Calculations on a slab model of the orthorhombic Pca21 ZrO2 (011) surface (free-standing, 8 cation layers) (polar axis along c, under -3% biaxial strain, 1 OH⁻ adsorbed on the positive surface and 1 H⁺ on the negative surface per 36 Å² cell) with one-shot HSE06 on r2SCAN+rVV10 orbitals and geometries (remark: not checked against measurements; it may have no barrier to the lower form; only metastable) yield an E_surf (mean of both faces, relative to the equally strained crystal and free H2O at 0 K) of 0.99 J/m^2 and an energy relative to the bulk monoclinic (P21/c) phase without strain and free H2O at 0 K of 403.8 meV per cation.
Calculations on a slab model of the orthorhombic Pca21 HfO2 (010) surface (free-standing, 6 cation layers) (polar axis [001], no adsorbates) with r2SCAN+rVV10 (remark: not checked against measurements) yield an E_surf (mean of both faces) of 2.33 J/m^2, a relative energy ΔE referenced to monoclinic P21/c bulk of 682.7 meV per cation, a ΔE_bulk of the parent phase relative to the m-phase (P21/c) of 44.8 meV per cation and a magnitude of the vacuum-level offset between the two faces of 0.00 eV.
With r2SCAN+rVV10, we obtain for an m-Hf0.5Zr0.5O2 (110) slab in vacuum (P21/c, 3 cation layers) (clean surfaces, Hf and Zr occupying alternate lattice planes) (remark: not checked against measurements; it may have no barrier to the lower form; only metastable) an E_surf (mean of both faces) of 2.13 J/m^2, a relative energy ΔE referenced to monoclinic P21/c bulk of 1689.7 meV per cation, a ΔE above the lowest-energy configuration found for the same film of 76 meV per cation and a magnitude of the vacuum-level offset between the two faces of 0.04 eV.